{"formula": "Se4TaV", "sg": "P-6m2, #187", "case": "neutral missing Se atom (next to 3 V), under -0.8% of biaxial strain in the (0001) plane, 24-atom cell, from the pure elements", "xc": "PBE+D3(BJ)", "defect formation enthalpy ΔH_f [eV]": 2.06}
{"formula": "Te (tellurium)", "sg": "C2, #5", "case": "neutral lattice vacancy (site 1 of 2), under -2% of biaxial strain in the (11-20) plane, 24-atom cell, from the pure elements", "xc": "PBE+D3", "remark": "doubtful: it includes the strain energy of another functional's geometry", "defect formation enthalpy ΔH_f [eV]": 0.58}